First-principles data

4H-SiC (space group P6₃mc) in which Bi replaces 2.08% of the Si atoms (1.0×10²¹ cm⁻³) (periodic neutral impurity centers of 3m symmetry, pseudo-cubic site with a first shell of 4 C, pristine r2SCAN lattice vectors, non-SOC calculation) was studied in LAK on r²SCAN geometries (remark: not checked against measurements; another form is close in energy, and other methods may prefer it), where its computed doped-minus-undoped band gap difference using the host-like band edges equals -0.086 eV. Within r²SCAN-D4/SMD//B3LYP-D4 with no outer waters, the aqueous-phase ligand exchange between [SiF(OH)₃] and HF yielding [SiF₂(OH)₂] + H₂O (remark: not checked against measurements, and ωB97M-V/SMD's mean absolute error on binding constants is 8.1 log units) is found to have a log10 equilibrium constant (25 °C) of 5.2. the gas-phase dissociation InMe(OMe)2⁺ → InMe(OMe) + OCH3⁺ (rearranged) was studied in ωB97M-V//ωB97X-D3(BJ) (remark: not checked against measurements), where its dissociation energy D_0 equals 1.75 eV. Within r²SCAN+rVV10//rev-vdW-DF2, the reaction CHC* → C2* + H* on Hf/N-terminated HfN(100) (remark: the same calculation in rev-vdW-DF2 missed its lab check; the program warned about an electronic state) is found to have a forward activation barrier from the adsorbed reactant of 1.51 eV. Within HSE, H_i defect in amorphous In-Ga oxide, cation ratio In:Ga = 1:5 (180-atom supercell, sample 2, EF at the CBM, referenced to ½H₂) (remark: a learned potential made the glass; not checked against measurements; includes a lasting rearrangement of the glass) is found to have a ΔEf of OH adjacent to two trapped electrons at its lowest-energy site (q = -1) of -0.24 eV. Within CCSD(T)//ωB97X-D3(BJ), the gas-phase ion-pair formation e⁻ + AlH(OMe) → Al(OMe)⁺ + H⁻ + e⁻ (remark: not checked against measurements) is found to have a reaction threshold energy from thermochemistry at 0 K of 9.43 eV. Ru_2/H:Si(100)-(2×1), each dimer atom singly H-capped (lowest-energy isomer located, incl. any surface reaction) was studied in GGA-PBEsol (remark: the same calculation in r2SCAN+rVV10 missed its lab check; an atom lies within the surface; it reacts with the surface, and a lower structure may well be missing), where its −E_form per atom of the adsorbed cluster, relative to isolated adatoms (positive = stable) equals 0.58 eV, its energy per atom relative to the bulk metal equals 1.53 eV and its average binding energy per atom of the supported cluster, free-atom reference (positive = bound) equals 6.23 eV. A substitutional vanadium impurity at the Zn site in ZnO (zinc(II) oxide) (defects of charge +3 at 1×10²⁰ cm⁻³, 300 K, single-mode relaxation time approximation, no scattering by free electrons or holes) was studied in PBEsol (partly with r²SCAN force constants) + T-matrix and Boltzmann transport (remark: the same calculation in r2SCAN missed its lab check on dopants that give free carriers; the defect's scattering is probably a little low), where its cut-off frequency below which phonon modes account for 50% of the lattice heat conduction equals 1.5 THz and its MFP at the 50% point of the phonon thermal conductivity accumulation function equals 160 nm. gaseous Zr(GeH3)Cl3 (name: trichloro(germyl)zirconium) was studied in ωB97M-V//ωB97X-D3(BJ) (remark: not checked against measurements), where its vertical ionization potential equals 9.56 eV, its first adiabatic ionization energy equals 8.84 eV, its E(neutral) − E(anion) with both at the neutral equilibrium geometry equals 1.45 eV, its AEA equals 1.93 eV and its vertical detachment energy of the anion equals 2.33 eV. Within r²SCAN+rVV10, a free-standing α-Al₂O₃(11-20) thin film (corundum, R-3c, 2 cation layers) (pristine surface, indexed using lattice parameters 4.8, 4.8 and 13.0 Å) (remark: this method missed its lab check; it may have no barrier to the lower form; only metastable) is found to have a bulk-referenced out-of-plane strain between cation planes 1 and 2 (labeled from the surface, two-face average) of -2.6 %. Within ωB97M-V//ωB97X-D3(BJ), gaseous AsOCl3 (name: trichlorooxoarsenic) (remark: not checked against measurements) is found to have a vertical ionization potential of 11.29 eV, a first adiabatic ionization energy of 10.55 eV, an E(neutral) − E(anion) with both at the neutral equilibrium geometry of 1.44 eV, an AEA of 2.83 eV and a vertical detachment energy of the anion of 4.22 eV. Within r²SCAN, a Zn atom (neighbours O at 1.85, 1.90 and 1.91 Å; nearest metal Zn at 3.04 Å; 2.46 Å from the defect) at an O vacancy (charge +2; the missing O was bonded to 2 In and 2 Zn; nearest metals In at 2.2 Å, Zn at 2.5 Å, Zn at 2.5 Å, In at 2.7 Å and In at 3.2 Å) in non-crystalline In-Zn oxide of metal composition In:Zn = 1:3 (remark: such values missed their lab check; a learned potential made the glass) is found to have a ⁶⁷Zn quadrupole coupling constant (C_Q) of 56.7 MHz and an asymmetry parameter of the nuclear quadrupole interaction of 0.19. Within r²SCAN on r²SCAN+rVV10 geometries, intact adsorbed W(CO)6 on Mo(110) surface with a 1/2 ML (2×1) oxygen overlayer in threefold sites (surface coverage 0.89 nm⁻²) (remark: at best metastable, as a reacted form is lower) is found to have a surface work function in the presence of the adsorbate of 5.19 eV. Within r²SCAN+rVV10, a single Mo adatom on Ta(110) with Si in a quarter of its top layer (remark: the added element's arrangement is assumed) is found to have an energy change when the adatom swaps with a surface atom of -0.626 eV. Within r²SCAN+rVV10, a freestanding (-101)-oriented monoclinic Hf₀.₅Zr₀.₅O₂ (P21/c) thin film with a thickness of 4 cation layers (alternating Hf/Zr atomic layers, clean surfaces) (remark: not checked against measurements; the film left that phase as it relaxed, and what it became depends on the search; the k-mesh can miss a band edge) is found to have a mean ionization potential (IP) of the top and bottom surfaces of 6.64 eV, a depth of the conduction band minimum below the vacuum level, averaged over both faces of 2.21 eV and a computed Eg (counting any surface states) of 4.43 eV. Within ωB97X-D3(BJ), gaseous AlCl2(NEtMe)⁺ (doublet, cation of: dichloro(ethylmethylamido)aluminium) is found to have a vibrational zero-point energy of 3.071 eV. Al₃Sc (scandium trialuminide) (Pm-3m, cubic) (L12 structure, in shear on (111) along [11-2], other stresses relaxed) was studied in r²SCAN, where its effective elastic constant of the slowest sound wave at shear strain γ = 17.5% equals 11.3 GPa. the gas-phase reaction La(OiPr)3 + H2O → La(OH)(OiPr)2 + iPrOH was studied in CCSD(T)//PBE0-D3(BJ) (remark: not checked against measurements), where its ΔH(298 K) of reaction equals 11.8 kJ/mol. A self-supporting film (orientation (111), thickness 1.15 nm) of Al (aluminium) (Fm-3m, cubic) (5-atomic-layer-thick film) was studied in PBEsol on rescaled r²SCAN geometries (remark: this method missed its lab check on elements' work functions), where its work function Φ equals 4.15 eV. Within ωB97M-V//ωB97X-D3(BJ), the gas-phase silylation Ru(C2H5)Cp(CO)2 + SiH4 → Ru(SiH3)Cp(CO)2 + C2H6 (remark: not checked against measurements) is found to have a molar reaction enthalpy ΔrH at T = 298 K of -124.5 kJ/mol, a ΔG_rxn (100 °C, 1 bar) of -127.6 kJ/mol, a ΔG_rxn (200 °C, 1 bar) of -128.4 kJ/mol, a ΔG_rxn (300 °C, 1 bar) of -129.2 kJ/mol and a ΔG_rxn (400 °C, 1 bar) of -129.9 kJ/mol. an As dangling bond (backed by two Ga) near the interface of Al2O3 on As-terminated GaAs(001) (0.7 Å into the GaAs from interface 1, the upper As-terminated (001) face of GaAs against Al2O3, total charge 0, reaction: among the atoms of As• + H2O, a step that breaks O-H and forms As-H and Al-O) was studied in HSE (remark: one path at one site in one model; the reactants have a lower arrangement; not checked against measurements), where its initial-state energy relative to the isolated neutral dangling bond and gas-phase H₂O equals -0.58 eV. Within HSE06 on r²SCAN geometries, an O atom (bonded to 2 In and 2 Zn; 2.70 Å from the defect) at interstitial H (charge -1; as a hydroxyl; nearest metals Ga at 2.4 Å, Zn at 2.4 Å, Zn at 2.6 Å, Zn at 2.7 Å and Zn at 2.9 Å) in a-InGaZnO (In:Ga:Zn = 2:1:2) (remark: such values missed their lab check; a learned potential made the glass; metals trap two of the electrons, and in HSE06 such forms are almost never as stable as charge +1; includes a lasting rearrangement of the glass) is found to have an electric quadrupole coupling constant C_Q of the O-17 nucleus of 2.04 MHz. Within rev-vdW-DF2, atomic Ni adsorbed on Al/Ni-terminated NiAl(110) precovered with 5.3 Al(CH3) per nm² (surface cell area 0.94 nm²) is found to have a net Bader charge of the adsorbate of -2.49 e, a change in surface work function after adsorption of 0.29 eV and a highest harmonic wavenumber of the adsorbate of 215 cm-1. Al₃V (vanadium trialuminide) (I4/mmm, tetragonal) (off-stoichiometric, +0.2 at.% Al, Strukturbericht D0_22) was studied in RPBE + transition-state theory with r²SCAN vibrations (remark: the same calculation in r2SCAN missed its lab check on diffusion in compounds; uses lower magnetic states in which it wasn't relaxed; a lower path may exist), where its local Arrhenius slope −kB ∂ln D/∂(1/T) at 300 °C for net-transport, non-tracer D of V within the basal plane equals 3.47 eV, its common logarithm of the basal-plane net-transport diffusivity (not the tracer value) of vanadium in cm²/s at 100 °C equals -48.4, its common logarithm of the basal-plane net-transport diffusivity (not the tracer value) of vanadium in cm²/s at 300 °C equals -32.1 and its common logarithm of the basal-plane net-transport diffusivity (not the tracer value) of vanadium in cm²/s at 400 °C equals -27.6. Within HSE, the H-H pair (Hᵢ–Hᵢ) in α-beryllia (lowest-energy configuration for each charge state) (remark: the pair may not be bound; not checked against measurements) is found to have a transition level ε(2+/0) measured from the VBM of 3.97 eV, a pressure derivative of the (+2/0) level position above the valence-band maximum of -7 meV/GPa and a pressure coefficient of the (+2/0) transition level relative to the conduction band, as depth below the CBM of 57 meV/GPa. wurtzite Al₀.₇₅Sc₀.₂₅N alloyed with La at 16.7% of the cation sites ((0001)-oriented film at 0% biaxial strain, single Al₂₈Sc₁₂La₈N₄₈ special quasirandom structure) was studied in r²SCAN+rVV10, where its effective coordination of Al atoms equals 3.9, its d_mean(Al), bond length equals 1.923 Å, its effective coordination of La atoms equals 4.1, its d_mean(La), bond length equals 2.344 Å, its effective coordination of Sc atoms equals 4.0 and its d_mean(Sc), bond length equals 2.107 Å. the gas-phase dissociative ionization e⁻ + GeMe3(NHMe) → GeMe2(NHMe)⁺ + CH3 + 2 e⁻ was studied in PBE0-D3(BJ)//ωB97X-D3(BJ) (remark: not checked against measurements), where its reaction threshold energy from thermochemistry at 0 K equals 8.98 eV. The reaction HfCp(NMe2)3 → Hf(C5H5)(NMe2)2* + NMe2* (HfCp(NMe2)3 = (cyclopentadienyl)tris(dimethylamido)hafnium) at a full inhibitor layer of ethanol (bound by EtOH → C2H5O* + ½ H2; 6.7 per nm²) on W (110), bare (surface cell area 1.48 nm², p = 10 Pa) was studied in transition-state theory on rev-vdW-DF2//r²SCAN+rVV10 (remark: not checked against measurements; from a constrained structure, not a true saddle; the final products' energy is unknown; the inhibitors move aside, over an unknown barrier; with estimated vibrations), where its common logarithm of the net per-site reaction rate in s⁻¹ at 150 °C, competition from other reactions ignored equals -63.3, its common logarithm of the net per-site reaction rate in s⁻¹ at 250 °C, competition from other reactions ignored equals -52.5 and its common logarithm of the net per-site reaction rate in s⁻¹ at 350 °C, competition from other reactions ignored equals -45.2. A Zn atom (bonded to 2 C, and to 2 Al and 2 Ru of the surface) of intact adsorbed ZnEt2 on clean (110)-oriented RuAl surface (surface coverage 1.00 nm⁻²) was studied in RPBE ΔSCF on r²SCAN+rVV10 geometries (remark: not checked against measurements; at best metastable, as a reacted form is lower), where its core-level Zn 2p3/2 binding-energy shift (relative to Zn bonded to 2 C in gaseous ZnEt2, after adding the adsorbate-free surface's work function) equals -2.25 eV. An O atom (neighbours In at 2.06 Å (which has 4 O), In at 2.20 Å (6 O), In at 2.20 Å (6 O), In at 2.42 Å (5 O); 2.83 Å from the defect) at an O vacancy (charge 0; the missing O was bonded to 2 In and 1 Ga; nearest metals Ga at 1.8 Å, In at 2.1 Å, In at 2.6 Å, In at 3.1 Å and In at 3.2 Å) in a-InGaZnO (In:Ga:Zn = 10:1:1) (smeared by 1 eV, energy axis anchored to the peak position measured for ZnO) was studied in LAK with a full core hole on r²SCAN geometries (remark: such values missed their lab check; a learned potential made the glass; it may ionize in a larger cell), where its O K-edge absorption threshold (taken at a cross-section of 0.25 Mb) equals 531.24 eV, its spectral centroid Ec of the oxygen K-edge absorption in the range 528 to 548 eV equals 538.15 eV, its O K-edge XAS peak position (1st of 3 peaks) equals 533.5 eV, its photon energy of O K-edge absorption peak 2 of 3 equals 539.1 eV and its oxygen K-edge NEXAFS peak position (3rd peak out of 3) equals 541.8 eV. Within rev-vdW-DF2//r²SCAN+rVV10, the etch step CF4(g) → CF3 (on 1 Hf and 1 O) + F (on 2 Hf) (CF4 breaking its C-F bond) on clean m-HfO₂(001) (1.06 nm² surface cell) (remark: not checked against measurements; the surface is metastable, as it has a lower form) is found to have an adsorption energy before reaction (negative if bound) of -0.21 eV and an energy of the product relative to the separated reactants of -2.59 eV. Within rev-vdW-DF2, the reaction Rh(MeCp)(chd)* + O* → Rh(MeCp)* + cyclo[CH(O)CHCH2CH2CHCH]* on Rh(211) (chd: 1,3-cyclohexadiene) (remark: this method puts whole depositions too far uphill) is found to have an energy of reaction with all species adsorbed separately of -0.75 eV.